Simulation summary

r²SCAN gives the lithium lead copper fluoride Li2PbCuF8 in Cmmm, No. 65 a NN Cu–F separation of 1.86 Å, a NN Li–F separation of 1.98 Å and a NN Pb–F separation of 2.03 Å.

r2SCAN+rVV10 predicts that Cs3Tl2AgBr9 in P-3m1 has an interband part of Im ε(ω) at a photon energy of 0.5 eV of 0.01, an interband part of Im ε(ω) at a photon energy of 0.75 eV of 2.5, an interband part of Im ε(ω) at a photon energy of 1 eV of 3.9, an interband part of Im ε(ω) at a photon energy of 1.25 eV of 2.7, an interband part of Im ε(ω) at a photon energy of 1.5 eV of 3.3 and an interband part of Im ε(ω) at a photon energy of 2 eV of 4.8.